First-principles data

rearranged form of bare monoclinic HfO2(001), then modified (added HCl: 0.9 per nm²), recoil ejection of Cl from the surface, Cl recoil perpendicular to and away from the surface, site 0.86 Å below the outermost atom, 2 Cl–Hf surface bonds, cell area 1.06 nm², 0 K by r2SCAN molecular dynamics (remark: not checked against measurements; the fragment may still share charge with the slab where its flight was stopped; from the kinematics of one elastic head-on hit from behind, so not a sputtering threshold) => He ion energy at which the maximum energy transfer equals the threshold recoil energy 18.8 eV, Ne ion energy at which the maximum energy transfer equals the threshold recoil energy 7.43 eV, Ar ion energy at which the maximum energy transfer equals the threshold recoil energy 6.89 eV, Kr ion energy at which the maximum energy transfer equals the threshold recoil energy 8.22 eV, Xe ion energy at which the maximum energy transfer equals the threshold recoil energy 10.3 eV, min. e-beam energy for threshold recoil 101 keV
clean Al(110) + 1.1 F/nm², recoil ejection of F from the surface, outermost F atom with 1 F-Al bond to the surface, recoil along the outward surface normal, 0.90 nm² cell, 0 K by r2SCAN molecular dynamics (remark: this method missed its lab check on differences between elements' cohesive energies; the fragment may still share charge with the slab where its flight was stopped; from the kinematics of one elastic head-on hit from behind, so not a sputtering threshold) => He ion energy at which the maximum energy transfer equals the threshold recoil energy 11.4 eV, Ne ion energy at which the maximum energy transfer equals the threshold recoil energy 6.57 eV, Ar ion energy at which the maximum energy transfer equals the threshold recoil energy 7.52 eV, Kr ion energy at which the maximum energy transfer equals the threshold recoil energy 10.9 eV, Xe ion energy at which the maximum energy transfer equals the threshold recoil energy 14.9 eV, min. e-beam energy for threshold recoil 54.0 keV
rearranged amorphous InGaZnO4 with OH, then modified by adding 3.4 HF per nm², recoil ejection of Zn from the surface, outward normal recoil of Zn (3 Zn-O, 1 Zn-F surface bonds, depth 1.29 Å below the top atom), cell area 1.16 nm², 0 K by r2SCAN molecular dynamics (remark: not checked against measurements; may be off, as the trajectory didn't conserve energy well; a learned potential made the glass; from the kinematics of one elastic head-on hit from behind, so not a sputtering threshold) => He ion energy at which the maximum energy transfer equals the threshold recoil energy 45.8 eV, Ne ion energy at which the maximum energy transfer equals the threshold recoil energy 13.8 eV, Ar ion energy at which the maximum energy transfer equals the threshold recoil energy 10.6 eV, Kr ion energy at which the maximum energy transfer equals the threshold recoil energy 10.1 eV, Xe ion energy at which the maximum energy transfer equals the threshold recoil energy 11.2 eV, min. e-beam energy for threshold recoil 240 keV
Si0.5Ge0.5(100)-2×1 passivated with one hydrogen atom per dimer atom, recoil ejection of H from the surface, H recoil at polar 25° from the outward normal, random open azimuth, H outermost with 1 H-Ge bond to the surface, 1.22 nm² slab cell, 0 K by r2SCAN molecular dynamics (remark: not checked against measurements; from the kinematics of one elastic head-on hit from behind, so not a sputtering threshold) => He ion energy at which the maximum energy transfer equals the threshold recoil energy 5.21 eV, Ne ion energy at which the maximum energy transfer equals the threshold recoil energy 18.5 eV, Ar ion energy at which the maximum energy transfer equals the threshold recoil energy 34.9 eV, Kr ion energy at which the maximum energy transfer equals the threshold recoil energy 71.3 eV, Xe ion energy at which the maximum energy transfer equals the threshold recoil energy 111 eV, min. e-beam energy for threshold recoil 1.54 keV